Calculations on atomic H adsorbed on Si-terminated CoSi2(111) precovered with 1.3 iPr-amd per nm² (1.49 nm² cell, iPr-amd: N,N'-diisopropylacetamidinate) with rev-vdW-DF2 yield a shortest H–Co bond length between adsorbate and surface of 1.60 Å and a shortest H–Si bond length between adsorbate and surface of 1.74 Å.